Computed values

According to RPBE ΔSCF on r²SCAN+rVV10 geometries, a surface Ni atom (bonded to 9 Ni, and to N of the adsorbate; 0.1 Å above the adsorbate-free surface's top heavy atom) beside the adsorbed product of the step NH3 → NH2* + H* (NH3 dissociates at a bond to H) on clean (111) surface of nickel (coverage 1.20 per nm²) (remark: its calibration, in a metal, may not carry over; the product may have lower forms; about the mean of a spin-split line) has a Ni 2p3/2 core-level binding energy (CLBE, Fermi-level reference, aligned to one measured peak) of 852.25 eV.
At the RPBE//rev-vdW-DF2 level, the dissociation of adsorbed CH3CH2OH into adsorbed CH3CHOH and H on CO-precovered Ru(0001) (9.8 CO per nm²) (1.02 nm² cell) (remark: the barrier may be too high, as the path starts above the reactants' lowest state; any barrier to entering the layer is left out) shows an apparent activation energy relative to the gas-phase reactant of 1.96 eV.
At the harmonic transition-state theory on rev-vdW-DF2 level, SiClI* → SiI* + Cl* on the Mo/Si-terminated (110) surface of tetragonal MoSi2 (remark: this method missed its lab check on barriers) shows a base-10 logarithm of the forward reaction rate constant in s⁻¹ at 200 °C of 7.8, a base-10 logarithm of the forward reaction rate constant in s⁻¹ at 300 °C of 8.6, a base-10 logarithm of the forward reaction rate constant in s⁻¹ at 400 °C of 9.2 and a log10 of the reverse rate constant in s⁻¹ at 300 °C, per site at unit coverages of 7.1.
At the ωB97X-D3(BJ) level, the reactant complex of the gas-phase ligand exchange Al(CH3)2Cl + SiCl(CH3)3 → Al(CH3)Cl2 + Si(CH3)4 (singlet) shows an entropy difference ΔS vs. free reactants (298 K, 1 bar) of -162.2 J/(mol K) and a Hirshfeld fragment charge (first reactant) of -0.24 e.
According to r2SCAN meta-GGA, an O atom (bonded to 1 In and 2 Ga; 2.62 Å from the defect) at interstitial H (charge -1; as a hydroxyl; nearest metals Ga at 2.3 Å, Zn at 2.5 Å, In at 2.6 Å, Ga at 3.1 Å and In at 3.1 Å) in a-InGaZnO (In:Ga:Zn = 2:3:1) (remark: not checked against measurements; a learned potential made the glass; metals trap two of the electrons, and in HSE06 such forms are almost never as stable as charge +1; includes a lasting rearrangement of the glass; without the cell's charged background, about 0.2 eV higher per unit of positive charge; with the core hole its sign may differ) has an initial-state O 1s binding energy relative to the average for oxygen in the defect-free film of -0.25 eV and an initial-state O 1s core-level shift (CLS) from the same atom's binding energy in the pristine structure of -0.02 eV.
According to HSE06 + one-dimensional multiphonon theory, indium on the aluminum site in corundum (Al2O3) (net spin 1 μB at charge +1 and 0 μB at charge 0) (remark: from an extrapolated curve; other routes probably dominate; such values missed their lab check badly, and real capture can be far faster) has a direct multiphonon hole capture cross-section at 300 K, charge state 0 of 3.8e-19 cm², a direct multiphonon hole capture cross-section at 150 K, charge state 0 of 2.7e-19 cm², a direct multiphonon hole capture cross-section at 450 K, charge state 0 of 6.5e-19 cm², a nonradiative hole capture coefficient at 300 K, direct multiphonon emission, for a centre initially in charge state 0 of 3e-12 cm³/s and an Ea(σp) near 300 K, q = 0 before capture of 0.03 eV.
According to ωB97M-V/SMD//B3LYP-D4, the F⁻/NH4⁺ etching of the Si-H bond of the Si(GeH3)3-H cluster (model for SiGe) in water (3 further explicit waters, etchant at 1 mol/L, its parts already together, associative path) (remark: this method missed its lab check) has an electronic energy change on forming the reactant complex from the isolated reactants of -30.5 kJ mol⁻¹, an electronic energy of transition state 1 (silicon–fluorine bond formation) referenced to the infinitely separated reactants of 9.7 kJ mol⁻¹, an electronic energy of INT (adduct) relative to infinitely separated reactants of -6.5 kJ mol⁻¹, a relative electronic energy of TS2 (Si–H scission with H transfer, separated reactants = 0) of 64.3 kJ mol⁻¹ and an electronic energy of the product complex relative to the isolated reactants of -40.1 kJ mol⁻¹.
At the HSE06 + one-dimensional multiphonon theory level, the hydrogen-vacancy pair (H_{i}–v_{Si}) in 4H-SiC (space group P6_3mc) (on the hexagonal site of Si, net spin 2 μB at charge -1 and 1 μB at charge -2, in a metastable form at charge -2) (remark: the spin is unsure; from an extrapolated curve; such values missed their lab check badly, and real capture can be far faster) shows a direct multiphonon electron capture cross-section at 300 K, charge state -1 of 1.9e-19 cm², a direct multiphonon electron capture cross-section at 150 K, charge state -1 of 4e-20 cm², a direct multiphonon electron capture cross-section at 450 K, charge state -1 of 4.7e-19 cm², an electron capture coefficient Cn at 300 K by direct multiphonon capture, initial charge state -1 of 3.7e-12 cm³/s and an apparent activation energy for thermally activated electron capture, from σn(T) near 300 K, capture at charge -1 of 0.06 eV.
According to HSE06 hybrid DFT, cobalt on the lanthanum site in A-type La2O3 (charge +3, spin 5/2, about Cs symmetry, nucleus: La with 6 O at 2.33 to 2.63 Å, 3.56 Å from the atom with the most spin) (remark: hardly checked against measurements for such a metal; a lower, rearranged state exists; the isotropic part lacks core polarization) has an eigenvalue of the ¹³⁹La hyperfine interaction tensor with the smallest absolute value of 1.11 MHz, a lanthanum-139 principal hyperfine constant A2 (second largest in magnitude) of 1.20 MHz and a largest-magnitude principal value of the ¹³⁹La hyperfine tensor of 5.33 MHz.
At the r2SCAN meta-GGA level, a hydroxyl's O at interstitial H (charge +1) in a-InGaZnO (In:Ga:Zn = 5:1:3) (remark: such values missed their lab check; a learned potential made the glass; some sites aren't minima in HSE06; some sites include a lasting rearrangement of the glass) shows a ¹⁷O NMR quadrupolar coupling magnitude abs(C_Q), averaged over 25 sites of 4.91 MHz, a lower end of the range of ¹⁷O C_Q magnitudes across 25 sites of 3.52 MHz, an upper end of the range of ¹⁷O C_Q magnitudes across 25 sites of 7.13 MHz, a ¹⁷O C_Q magnitude std. dev. (1σ, 25 sites) of 1.04 MHz, a mean magnitude of the ¹⁷O quadrupolar coupling constant C_Q over the 8 sites coordinated by 2 In and 1 Zn of 5.22 MHz and a mean abs(C_Q) of ¹⁷O over 7 sites coordinated by 3 In of 4.66 MHz.
At the r²SCAN on HSE06 geometries level, the nickel-indium pair (Ni_{i}–In_{Si}) in Si (charge 0, spin 1/2, about Cs symmetry, nucleus: Si with 1 Ni at 2.27 Å and 4 Si at 2.34 to 2.45 Å, 2.27 Å from the atom with the most spin) shows a Voronoi spin population of the atom of 0.063 electrons.
At the HSE06 at r²SCAN's lattice level, the hydrogen-vacancy pair (H_{i}–v_{Ge}) in hexagonal GeO2 (charge -1, C1 symmetry, local vibrational mode: the highest of 5, mainly a stretch of O-H) (remark: rough, as the stretch pulls hard on its neighbours) shows a harmonic wavenumber for a supercell of 72 lattice sites with single-k-point sampling of 2743 cm⁻¹.